compound  space group  case  functional  remark  result
β-Si3N4(0001) with 6.0 NH2 and 6.0 NH per nm²  -  band of the antisymmetric N-H stretch of hydrogen-bonded NH2 bonded to Si (the higher in wavenumber of 2 such; one mode per cell) at the reacting site after the step N-MoF5* + NH3 → N-MoF4(NH2)* + HF (earlier: MoF6 binds at N-H and loses F as HF; one surface proton had also moved), 1.5 nm² cell  DFT (PBEsol)  not checked against measurements; the product may have lower forms; rough, from few k-points  integrated IR absorption intensity per cell, summed over both in-plane polarisations 130 km/mol
freestanding (011)-oriented HfO2 thin film 8 cation layers thick, cut from the ferroelectric orthorhombic Pca2_1 phase  -  polar axis [001], F-substituted surfaces, 2 O per 37 Å² on each face exchanged for 2 F apiece  one-shot HSE06 on r2SCAN+rVV10 orbitals and geometries  not checked against measurements; includes the effect of the field from its faces' net charge  area-normalized excess energy ΔE/2A (average of both faces, relative to the crystal and free HF and H2O at 0 K) -0.271 J m⁻²; excess energy over the bulk monoclinic (P21/c) polymorph and free HF and H2O molecules at 0 K -6.6 meV per cation
otherwise clean adatom-reconstructed Si(111)-2×2 surface  -  reaction Cl* + H* → HCl(g) (recombinative desorption) at an adatom and the nearest rest atom (Si-Cl and Si-H), cell cross-section 1.54 nm² parallel to the surface  RPBE//r2SCAN+rVV10  r2SCAN+rVV10 missed its lab check on barriers; no saddle was found  barrier height 2.23 eV
O(ads) on bare Al(111), atomic adsorption  -  coverage of 0.91 × 10¹⁴ cm⁻²  RPA@PBEsol//r2SCAN+rVV10  not checked against measurements  adsorption energy E_ads (negative = exothermic) -6.98 eV
reaction Ru(chd)(CO)3* + O* → Ru(cyclo[CH2CHCHCHCHCH])(CO)3* + OH* on Ru(0001) precovered with 7.5 O per nm²  -  1.59 nm² cell, chd: 1,3-cyclohexadiene  harmonic transition-state theory on r2SCAN+rVV10//rev-vdW-DF2  the same calculation in rev-vdW-DF2 missed its lab check on clean surfaces' barriers; may be too fast, as any rise to the separated fragments isn't counted  200 °C forward rate constant per site at unit coverages, log10(k/s⁻¹) -0.9; 300 °C forward rate constant per site at unit coverages, log10(k/s⁻¹) 1.7; 400 °C forward rate constant per site at unit coverages, log10(k/s⁻¹) 3.5
wurtzite CoO(0001) with 5.7 bridging OH per nm² (a model of cobalt's native oxide)  -  reaction O-H* + MoO2Cl2 → O-MoO2Cl* + HCl at a full inhibitor layer of acetic acid (bound by AcOH + OH* → C2H3O2* + H2O; 5.7 per nm²), less one molecule per cell,, 1.40 nm² cell  r2SCAN+rVV10  -  transition-state Bader charge of the reacting O atom -1.10 e; transition-state Bader charge of the reacting H atom 0.51 e; transition-state Bader charge of the reacting Mo atom 2.57 e; transition-state Bader charge of the reacting Cl atom -0.55 e
zinc-blende BP  F-43m  As on B's site, neutral, 1e20 defects/cm³  r2SCAN + T-matrix and Boltzmann transport  this method missed its lab check; rough, as its electronic state depends on the k-points  reduction in lattice thermal conductivity at room temperature 72 %; additional thermal resistivity at room temperature 5.3 m K/kW
the gas-phase dissociation Fe(C2Me2)(CO)3 → Fe(CO)3 + MeC≡CMe  -  C2Me2: 2-butyne  B2GP-PLYP-D3(BJ)//ωB97X-D3(BJ)  not checked against measurements; the double hybrid and the other functionals disagree; spin-contaminated  0 K bond dissociation energy 2.92 eV
sapphire (Al2O3)  -  defect pair of C on the Al site and an O self-interstitial, C1 geometry, q = +2  r2SCAN meta-GGA  -  average distance between the defect C atom and 3 neighboring O atoms 1.388 angstrom; O-O bond distance at the defect site 1.426 angstrom; net spin magnetic moment 1 μB
InGaZnO4  P2/m, monoclinic  defect pair of Li on the Zn site and N on the O site, Ga and Zn ordered in rows, charge +3, spin 1/2, on the O site with 2 Ga and 2 Zn at a mean 1.99 Å, about C1 symmetry, nucleus: Zn with 4 O at 1.93 to 2.16 Å, 3.01 Å from the atom with the most spin  DD-PBE0 on HSE06 geometries  -  C_Q(⁶⁷Zn) 49.7 MHz; Voronoi atomic spin population ρ 0.002 electrons
polar orthorhombic (Pca21) HfO2 with La on 6.25% of the cation sites and Nb on 6.25% of the cation sites  -  (001) film at 0% biaxial strain, one quasi-random Hf28La2Nb2O64 cell  DFT (PBEsol)  not checked against measurements  orientationally averaged static dielectric constant, clamped cell 24.9; ε_zz^S (static, z along the film normal) 25.1; average ion-clamped dielectric constant ε_∞ 5.27; ε_11^S (static, a = long axis) 21.9; static dielectric constant along b at fixed strain 27.8; static relative permittivity ε_r along the polar c-axis at constant strain 25.1
α-In2Se3-type monolayer of In2Se3 at the transition state of uniform reversal with its dipole opposite to the polar form's  -  the polar form is taken with its fourfold metal below and sixfold above, in an applied vertical field D/ε0, positive upward, atoms held fixed  r2SCAN+rVV10  not checked against measurements  relative energy with respect to the polar structure at -2 V/nm 72.66 meV per 5-atom cell; relative energy with respect to the polar structure at -1 V/nm 54.35 meV per 5-atom cell; relative energy with respect to the polar structure at -0.4 V/nm 43.41 meV per 5-atom cell; relative energy with respect to the polar structure at 0 V/nm 36.13 meV per 5-atom cell; relative energy with respect to the polar structure at 0.4 V/nm 28.87 meV per 5-atom cell; relative energy with respect to the polar structure at 1 V/nm 18.02 meV per 5-atom cell
reaction Al(CH3)(Cp)* → Al(CH3)* + (Cp)* on Al-terminated γ-TiAl(110)  -  -  RPBE//rev-vdW-DF2  this method puts whole depositions too far uphill  Δ_rE for separately adsorbed species -0.36 eV
the gas-phase dissociative ionization e⁻ + Ti(OMe) → Ti⁺ + OCH3 + 2 e⁻  -  -  B2GP-PLYP-D3(BJ)//ωB97X-D3(BJ)  not checked against measurements; a ground state's spin is unsure  thermochemical threshold E_th(0 K) 10.66 eV
[MnF6]³⁻ dissolved in water  -  oct., mult. = 5  B3LYP-D4/C-PCM with no outer waters  -  smallest bond length between Mn and F 1.894 angstrom; longest Mn–F bond distance 2.158 angstrom
Al7BN8  Cm, monoclinic  vanadium on the Al site, ordered-alloy cell, site 4b, N coordination number 4, mean interatomic distance to these N atoms 1.90 Å  DD-RSH-CAM  this method missed its lab check  maximum stable charge state, q_max 2 e
unsaturated bond on a Si atom bonded to three N atoms, close to the interface of Si3N4 on the polar faces of GaN  -  5.1 Å into the amorphous Si3N4 from interface 2, the N face, (000-1), of GaN against Si3N4, total charge 0, reaction: Si• + NH3 → Si-NH2 + H  HSE06 hybrid DFT  one path at one site in one model; the bonds that change differ from those named; the released atom ends up bonded, not free; a carrier stays in the bands, so the reacting atoms have another charge; not checked against measurements  forward energy barrier 0.77 eV; activation energy for the reverse reaction, E_a,r 0.75 eV; reaction energy 0.02 eV
gaseous ZnEt(OiPr)  -  name: ethyl(isopropoxo)zinc  binary-encounter-Bethe (BEB) theory on Hartree-Fock orbitals with an ωB97M-V threshold  not checked against measurements  total ionisation cross section σ_ion for 10 eV electrons 0.129 Å²; total ionisation cross section σ_ion for 12 eV electrons 0.578 Å²; total ionisation cross section σ_ion for 15 eV electrons 1.90 Å²; total ionisation cross section σ_ion for 20 eV electrons 5.55 Å²; total ionisation cross section σ_ion for 30 eV electrons 11.1 Å²; total ionisation cross section σ_ion for 50 eV electrons 16.1 Å²
the aqueous cleavage of the Si-O bond of Si(OH)3-OTi(OH)3 (a cluster model of a silicate of Ti) by HF  -  3 further explicit waters, etchant at 1 mol/L, associative path  LC-ωPBE-D3(BJ)/SMD//B3LYP-D4  this method missed its lab check; includes the metal's uptake of water; the metal may hold too few waters; forms with a further bridge, which can be much lower, were left out  G_rel of the reactant complex (RC) at 25 °C, with the infinitely separated reactants set to zero 13.3 kJ/mol; Gibbs energy of activation Δ‡G for TS1 measured from the isolated reactants (formation of the Si-F bond, 25 °C) 50.4 kJ/mol; G_rel of the 1st intermediate (adduct, T = 25 °C, referenced to separated reactants) 25.7 kJ/mol; ΔG(separated reactants → TS2) at 25 °C (H transfer) 43.4 kJ/mol; relative Gibbs energy of the adduct INT2 (25 °C, separated reactants as zero) 38.6 kJ/mol; free energy of the third transition state (Si-O bond breaking) with respect to the isolated reactants at 25 °C 46.4 kJ/mol
dissociative electron capture by gaseous AlOCl to give AlCl + O⁻  -  -  CCSD(T)//ωB97X-D3(BJ)  not checked against measurements  thermochemical threshold E_th(0 K) 2.95 eV
Ga-substituted wurtzite Al0.75Sc0.25N (8.33% cation-site substitution)  -  (0001) film, ε_xx = ε_yy = -3%, single SQS cell (Al32Sc12Ga4N48), lowest unconstrained switching pathway found, 48 f.u. switched  r2SCAN meta-GGA  not checked against measurements  switching barrier E_b 81.5 meV per formula unit
formation of the Pd(CO)⁻ product ion from gas-phase Pd(CO)2⁻ by CO loss  -  -  ωB97M-V//ωB97X-D3(BJ)  not checked against measurements  D(0 K) 1.35 eV
AlN  P63mc, hexagonal  ordered alloy with C substituting for 1 of 8 Al atoms, wurtzite-type, uncharged Al7CN8 cell in space group P3m1, under pure shear stress along [-12-10] on (10-10), remaining stresses relaxed  DFT (PBEsol)  not checked against measurements; earlier instabilities weren't tested  ideal shear strength (ISS) taken as the first peak in true stress 16.2 GPa; engineering shear strain at peak shear stress 19.8 %; solute-induced relative change in the ideal shear strength (ISS) of the host -3.5 %
periodic stack of TiO2 and HfO2 (110) layers sharing one rutile lattice  -  repeat unit of 3 + 1 cation layers, cell fully relaxed in Pm symmetry  DD-PBE0 on r2SCAN+rVV10 geometries  not checked against measurements; the rutile cell can't hold a distortion that may lower it  calculated E_gap 3.54 eV